Computed values

Q: What does r2SCAN give for an α-In2Se3-type monolayer of In2Se3 (in a form with sixfold metals and the middle anion moved towards a lower metal, on the polar form's lattice) (remark: not checked against measurements)?
A: The energy relative to the polar form is 53.05 meV per 5-atom cell.

Q: What does r2SCAN give for an α-In2Se3-type Ga2Se3 monolayer (at +2% biaxial strain, in a form that is polar, but stacked as AbBaC, on the polar form's lattice) (remark: not checked against measurements)?
A: The energy relative to the polar form is 4.49 meV per 5-atom cell.

Q: What does PBEsol give for an α-In2Se3-type Ga2S3 monolayer (at +2% biaxial strain, in a form with sixfold metals and the middle anion centred (AbCaB), on the polar form's lattice) (remark: not checked against measurements)?
A: The energy relative to the polar form is 429.85 meV per 5-atom cell.

Task: estimate the LDA result for an α-In2Se3-type monolayer of In2S3 (in a form with sixfold metals and the middle anion moved along a lattice vector, on its own relaxed lattice) (remark: not checked against measurements).
Answer: energy relative to the polar form -74.66 meV per 5-atom cell